Calculations on the Cl-for-O substitution in amorphous Ga-Zn oxide with 5 Ga to every 1 Zn (on a threefold-coordinated O site with Ga neighbors at 1.85, 1.85 and 1.89 Å in the pristine host) with HISS (remark: a learned potential made the glass; not checked against measurements; one site in one model; a lower form of another sort isn't counted) yield an energy of the oxygen vacancy filling reaction with half a molecule of Cl₂ (defect charge 0 unfilled and +1 filled, Fermi level at the conduction band minimum, negative if favoured) of 0.28 eV and an energy of the oxygen vacancy filling reaction with half a molecule of Cl₂ (defect charge +2 unfilled and +1 filled, Fermi level at the conduction band minimum, negative if favoured) of -0.62 eV. With HSE06, we obtain for palladium at a substitutional site in germanium (spin-polarized, total moment 1 μB at charge state -1 and 0 μB at charge state -2) (remark: the spin is unsure; such energies were too low in their lab check) a vertical optical ionization energy, electron to the conduction band, initial charge state -2 of 0.25 eV, an Eem^vert (h⁺ capture, initial q = -2) of 0.54 eV and a vertical valence-band-to-defect transition energy, initial charge -1 of 0.76 eV.